Calculations on the beryllium indium selenide BeIn2Se4 (I-42m, No. 121) with r2SCAN+rVV10 shifted to the HSE06 gap yield a refractive index at 589 nm (across c) of 2.88 and a refractive index at 589 nm (along c) of 2.87.
Calculations on ZrTiPt2Sn2 intermetallic (Pm, No. 6) with r2SCAN shifted to the HSE06 gap yield a refractive index at 589 nm (at 41° from c) of 6.13, a refractive index at 589 nm (at 22° from a) of 6.24 and a refractive index at 589 nm (along b) of 6.26.
Calculations on the rubidium lutetium zinc selenide RbLuZnSe3 (Cmcm, No. 63) with r2SCAN+rVV10 shifted to the HSE06 gap yield a refractive index at 589 nm (along a) of 2.47, a refractive index at 589 nm (along b) of 2.33 and a refractive index at 589 nm (along c) of 2.48.
Calculations on Y2GeTaN5 (Cmc21) with r2SCAN shifted to the HSE06 gap yield a refractive index at 589 nm (along a) of 3.19, a refractive index at 589 nm (along b) of 3.00 and a refractive index at 589 nm (along c) of 2.94.
Calculations on the rubidium cerium scandium selenide Rb2CeSc2Se6 (C2/m, No. 12) with r2SCAN+rVV10 shifted to the HSE06 gap yield a refractive index at 589 nm (perpendicular to the ab plane) of 2.33, a refractive index at 589 nm (along b) of 2.87 and a refractive index at 589 nm (along a) of 2.88.
Calculations on RuMo2Te4 (P-1) with r2SCAN+rVV10 shifted to the HSE06 gap yield a refractive index at 589 nm (at 43° from a) of 3.93, a refractive index at 589 nm (at 46° from c) of 4.30 and a refractive index at 589 nm (at 12° from b) of 4.33.
Calculations on o-MgB12C2 with r2SCAN shifted to the HSE06 gap yield a refractive index at 589 nm (along a) of 2.81, a refractive index at 589 nm (along b) of 2.79 and a refractive index at 589 nm (along c) of 2.87.
Calculations on K3Mn2GeCl9 (P-3m1, No. 164) with r2SCAN+U+rVV10 shifted to the HSE06 gap yield a refractive index at 589 nm (across c) of 1.91 and a refractive index at 589 nm (along c) of 1.90.